Within r²SCAN + Kubo-Greenwood on PBEsol geometries, antimony atoms randomly occupying aluminum lattice sites in Al (Fm-3m, No. 225) (mean over directions with stationary atoms, 12.0 defects for every 100 sites of the host lattice) (remark: a cell changed shape, which a film might not allow) is found to have a residual resistivity ρ_0 of 11.3 uOhm cm and a residual electrical resistivity normalized by defect concentration of 0.94 μΩ cm per % of sites.

Within LDA + Kubo-Greenwood on PBEsol geometries, C atoms randomly occupying interstitial sites in Al₃Ti (I4/mmm, No. 139) (6.2 point defects per 100 sites of the D0₂₂ lattice, atomic motion neglected, mean over crystal directions) (remark: not checked against measurements; the extrapolation to zero broadening is over 20% unsure) is found to have a residual resistivity ρ_0 of 60.7 uOhm cm and a residual electrical resistivity normalized by defect concentration of 9.7 μΩ cm per % of sites.

Ruthenium atoms randomly occupying hafnium lattice sites in HfN (Fm-3m, No. 225) (Hf-site fraction 6%, overall site fraction 2.9/100, no phonons, direction-averaged) was studied in PBEsol + Kubo-Greenwood (remark: over 15% unsure, as the sampled cells differ; many defects may have changed form on relaxing), where its residual resistivity ρ_0 equals 38.6 uOhm cm and its residual electrical resistivity normalized by defect concentration equals 13 μΩ cm per % of sites.

Within r²SCAN + Kubo-Greenwood on PBEsol geometries, tin atoms randomly occupying tantalum lattice sites in Ta (Im-3m, No. 229) (mean over directions with stationary atoms, 6.0 defects for every 100 sites of the host lattice) is found to have a residual resistivity ρ_0 of 42.7 uOhm cm and a residual electrical resistivity normalized by defect concentration of 7.1 μΩ cm per % of sites.

Rhenium atoms randomly occupying aluminum lattice sites in RuAl (Pm-3m, No. 221) (Al-site fraction 24%, overall site fraction 11.8/100, no phonons, direction-averaged) was studied in LDA + Kubo-Greenwood on PBEsol geometries, where its residual resistivity ρ_0 equals 177 uOhm cm and its residual electrical resistivity normalized by defect concentration equals 15 μΩ cm per % of sites.

Within LDA + Kubo-Greenwood on PBEsol geometries, ruthenium atoms randomly occupying molybdenum lattice sites in Mo (Im-3m, No. 229) (mean over directions with stationary atoms, 12.0 defects for every 100 sites of the host lattice) is found to have a residual resistivity ρ_0 of 24.6 uOhm cm and a residual electrical resistivity normalized by defect concentration of 2.1 μΩ cm per % of sites.

Titanium atoms randomly occupying aluminum lattice sites in CuAl₂ (I4/mcm, No. 140) (Al-site fraction 18%, overall site fraction 11.9/100, no phonons, direction-averaged) was studied in PBEsol + Kubo-Greenwood, where its residual resistivity ρ_0 equals 102 uOhm cm and its residual electrical resistivity normalized by defect concentration equals 8.6 μΩ cm per % of sites.

Within PBEsol + Kubo-Greenwood, ruthenium atoms randomly occupying tantalum lattice sites in Ta₂N (P-3m1, No. 164) (Ta-site fraction 5%, overall site fraction 3.0/100, no phonons, direction-averaged) is found to have a residual resistivity ρ_0 of 56.8 uOhm cm and a residual electrical resistivity normalized by defect concentration of 19 μΩ cm per % of sites.

Randomly placed Sb atoms on Al sites in NiAl (Pm-3m) (2.8 per 100 lattice sites, or 6% of the Al sites, atoms at rest, averaged over directions) was studied in PBEsol + Kubo-Greenwood, where its residual resistivity ρ_0 equals 5.3 uOhm cm and its residual electrical resistivity normalized by defect concentration equals 1.9 μΩ cm per % of sites.

Ru₃₆Al₂₄N₄₀ (amorphous) (melt-quenched, static structure) was studied in LDA + Kubo-Greenwood on PBEsol geometries (remark: the same calculation in r2SCAN missed its lab check on glasses; the true value may be far higher, owing to localization; some light atoms bonded to each other; its elements have begun to separate, so it may depend on the cell's size; a learned potential made the glass), where its residual resistivity ρ_0 equals 341 uOhm cm.

Within PBEsol + Kubo-Greenwood, randomly placed Ir atoms on Rh sites in Rh (Fm-3m) (25.0 per 100 lattice sites, atoms at rest, averaged over directions) (remark: the extrapolation to zero broadening is over 20% unsure; spin-orbit coupling, which is left out, would probably raise it) is found to have a residual resistivity ρ_0 of 3.2 uOhm cm and a residual electrical resistivity normalized by defect concentration of 0.13 μΩ cm per % of sites.

Within r²SCAN + Kubo-Greenwood on PBEsol geometries, Co₅₀W₅₀ (amorphous) (melt-quenched, ferromagnetic initial moments, static lattice, two-current model) (remark: the same calculation in PBEsol missed its lab check on glasses; spin mixing could raise it; this functional tends to overestimate metals' moments; a learned potential made the glass) is found to have a residual resistivity ρ_0 of 139 uOhm cm.